Computed values

[r²SCAN+rVV10//rev-vdW-DF2] splitting of surface-bound Ir(CH2CHCH) into one iridium adatom and adsorbed CH2CHCH on the silicon-terminated (011) face of IrSi (unit-cell edges b < a < c) (remark: this method puts whole depositions too far uphill): reaction energy with each species adsorbed separately = 0.42 eV
[PBE0-D3(BJ)//ωB97X-D3(BJ)] gaseous GaCl2Br, name: bromodichlorogallium: vertical IP = 11.02 eV
[r²SCAN+rVV10] a free-standing (111) film of 5 cation layers cut from polar orthorhombic (Pca21) HfO2, polar axis c, at -1.5% biaxial strain, bare (remark: not checked against measurements): ECN of cation layer 1 from the P+ surface = 5.8, ECN of cation layer 2 from the P+ surface = 6.7, ECN of cation layer 3 from the P+ surface = 6.6, ECN of cation layer 4 from the P+ surface = 6.7, ECN of cation layer 5 from the P+ surface = 5.7
[r2SCAN meta-GGA] Re-doped Σ5 (310)[001] symmetric tilt grain boundary of bcc Mo, one solute atom per 0.78 nm² (remark: this method missed its lab check): E_seg at the most favorable segregation site, relative to a substitutional site in bulk Mo (negative if bound) = -0.16 eV